Crystal, System, Theory, Remark, Binding energy E_b of the silicon 2p3/2 level with respect to the vacuum level of the surface without adsorbates (calibrated to one measured line) [eV], Silicon 2p3/2 core-electron binding energy shift (ΔCEBE) from the same level in the substrate [eV]
unpassivated silicon (100) in the p(2×2) tilted-dimer structure, "surface Si atom (bonded to 3 Si, and to W of the adsorbate; 0.3 Å below the adsorbate-free surface's top heavy atom) beside reacted WOCl4 (split into Cl2OW (on Si) and 2 × Cl (on Si)), coverage 0.85 per nm²", PBEsol ΔSCF on r2SCAN+rVV10 geometries, "its lab check passed, but had no case like this; other products may be lower", 104.51, 0.17